| formula | system | method | remark | mean q$_{Bader}$(O) before modification, lifted surface O bonded to 1 added H atoms [e] | mean Bader charge after the modification, lifted surface O bonded to 1 H of the added atoms [e] | O–Zn bond length before modification, averaged over the intact back bonds of raised surface O bonded to 1 added H [Å] | O–Zn bond length following modification, averaged over the intact back bonds of raised surface O bonded to 1 added H [Å] |
|---|---|---|---|---|---|---|---|
| reconstruction of the F-bearing fluorinated (10$\bar{1}$0) face of hexagonal wurtzite ZnO, after HF adsorption (6.0 molecules nm⁻²) | 1.34 nm^2 surface supercell | r2SCAN+rVV10 | a rebuilt layer, which a real surface needn't reach | -1.27 | -1.24 | 2.045 | 1.939 |